First-principles data

When S on the P site (S(P)) in B3N2P (P3m1) (site fraction 1/4) is calculated with LDA, the average DOS within approximately ±0.4 eV of the Fermi level is 0.087 states/eV per atom.
We ran PBE on the (110) facet of germanium diselenide (I-42d) (15.0 Å thick film) and found that its ionisation energy is 6.13 eV.
We ran PBE on a neutral vacancy on the Si sublattice (V(Si)) (site 7 of 7) in Si7Ge6Sn (Cm) (42-atom supercell, referenced to the pure elements) and found that its defect formation enthalpy ΔH_f is 2.40 eV.
We ran LDA on a neutral F interstitial in CdZnO2 (P-4m2) (32-atom cell) and found that its total spin moment m_s of the cell is 0.964 Bohr magnetons and its largest local magnetic moment (spin contribution) is 0.199 Bohr magnetons.
We ran r²SCAN+rVV10 on ordered Hf0.125Zr0.125Ti0.75N (P2/m) (remark: doubtful: it includes the strain energy of another functional's geometry) and found that its enthalpy of formation is -2.03 eV per atom.
Measurements on GaS (P63/mmc) find an ionisation energy of 6.5 eV. When an atomically thin sheet of gallium(II) sulfide (R3m) (2 ML) is calculated with r²SCAN, the ionisation energy is 6.24 eV.
When the (11-20) surface of FeCoNi (P3m1) (4.9 Å film) is calculated with PBEsol, the net magnetic moment μ is 1.71 Bohr magnetons per atom.
When LaFe4P12 (Im-3) is calculated with r²SCAN (remark: doubtful), the average DOS within approximately ±0.4 eV of the Fermi level is 0.299 states/eV per atom.
We ran PBEsol on the (010) facet of YScN2 (C2/m) (5.0 Å thick film) and found that its EA is 2.90 eV.
We ran PBE on the (001) facet of RuNi2Si6 (Immm) (17.5 Å thick film) and found that its electron work function is 4.94 eV.
When the (010) facet of ordered Mg0.25Cd0.75S (P21/m) (7.6 Å thick film) is calculated with PBEsol, the ionisation energy is 5.19 eV.
When In on the Cd site (In(Cd)) in ordered CdAs0.5P1.5 (C2) (site fraction 1/8) is calculated with PET-OMAD-S (machine-learned potential), the substitutional energy is 0.38 eV.
We ran LDA on WMo2 (C2/m) and found that its average DOS within approximately ±0.4 eV of the Fermi level is 0.589 states/eV per atom.
When a neutral vacancy on the Zn sublattice (V(Zn)) (next to 4 S) in ordered ZnS0.5Se0.5 (R3m) (calculated in a cell of 32 atoms) is calculated with PBEsol (remark: doubtful: the moment doesn't fit the electron count, so bands are partly filled on this k-mesh), the total spin moment m_s of the cell is 0.874 Bohr magnetons and the largest local magnetic moment (spin contribution) is 0.090 Bohr magnetons.
We ran r²SCAN on the (10-11) facet of NbCo6Ge6 (P6/mmm) (11.2 Å thick film) and found that its electron work function is 4.92 eV.
When vanadium on the Ti site in TiAu4 (I4/m) (16.7% V-doped) is calculated with PBEsol, the lattice parameter a is 6.481 Å, the lattice constant c is 3.977 Å, the average of the 12 shortest interatomic distances from the doping site is 2.856 Å and the per-atom volume change ΔV/V_0 is -0.122 %.